{"compound": "amorphous InGaZnO4 of low density (5.24 g/cm³)", "system": "O atom (bonded to 2 In, 1 Ga and 1 Zn; 2.97 Å from the defect) at an O vacancy holding two H (charge +2; as one H on metal and a hydroxyl; the missing O was bonded to 2 In and 2 Zn; nearest metals In at 2.0 Å, In at 2.2 Å, Zn at 2.2 Å, Zn at 2.3 Å and Ga at 3.4 Å)", "method": "DFT-r2SCAN", "remark": "not checked against measurements; a learned potential made the glass; without the cell's charged background, about 0.2 eV higher per unit of positive charge; with the core hole its sign may differ", "initial-state oxygen 1s core-electron binding energy minus its mean value in the film without defects [eV]": 0.12, "O 1s binding energy shift in the initial-state approximation, relative to the same atom without the defect [eV]": 0.16}